Simulation summary

At the TASK level, an Si₂=Se• centre in place of the Si₂=N• dangling bond near the interface of Si3N4 on the polar faces of Al0.25Ga0.75N (3.3 Å into the amorphous Si3N4 from interface 1, the metal face, (0001), of Al0.25Ga0.75N against Si3N4) (remark: one site in one model; includes a wider rearrangement of the stack; the same calculation in HSE06 missed its lab check) shows a (0/-2) charge transition level above the VBM of Al0.25Ga0.75N of 3.56 eV.
According to TASK, interstitial H near the interface of Al2O3 on Al0.25Ga0.75N(0001) (4.6 Å into the amorphous Al2O3 from interface 2, the N face, (000-1), of Al0.25Ga0.75N against Al2O3, bonded to 1 O at charge +1, bonded to 2 Al at charge -1) (remark: one site in one model; its depth differs with its charge; the same calculation in HSE06 missed its lab check) has a (+1/-1) charge transition level above the VBM of Al0.25Ga0.75N of 2.62 eV.